DFT results

Cs2Pa6As9 [P-31m]; PBE; magnetic moment: 0.00 μ_B/atom
Pb1 Ra1 Sc1 [I4/mmm, No. 139]; r2SCAN+rVV10; magnetic moment: 0.00 μ_B/atom
Zr6CI12 [R-3]; r2SCAN+rVV10; magnetic moment: 0.00 μ_B/atom
B1 La1 Ni4 [P6/mmm, No. 191]; r2SCAN; magnetic moment: 0.00 μ_B/atom